Computed values

HSE06+SOC run on junction between ZnS₁₋ₓTeₓ (x = 0.5) and ZnTe, (001) orientation, at the in-plane lattice constant of InP finished: conduction band offset ΔEc (positive if lower in ZnS₀.₅Te₀.₅) = 0.477 eV, valence band offset ΔEv (positive if lower in ZnTe) = -0.528 eV, computed energy gap of ZnS₀.₅Te₀.₅ = 2.07 eV, computed energy gap of ZnTe = 2.02 eV
r2SCAN+rVV10 with HSE06 band edges run on SnSe₂/MoₓW₁₋ₓS₂ (x = 0.75) vdW heterojunction finished: conduction band offset ΔEc (positive if lower in Mo₀.₇₅W₀.₂₅S₂) = -0.965 eV
r2SCAN with hybrid band edges run on ZrₓSi₁₋ₓO₂ (x = 0.6)/GaN (remark: a learned potential made the glass; this method failed a lab check: barrier for electrons) finished: conduction band offset (Zr₀.₆Si₀.₄O₂ minus GaN) = 2.08 eV
r2SCAN+rVV10 with HSE06 band edges run on C2/m Pt3Si(10-1) on I-42d CuBSe2(101) (remark: this method failed a lab check: a barrier's change between two metals on one substrate) finished: barrier height ΦBn = 1.78 eV, barrier height ΦBp = 0.564 eV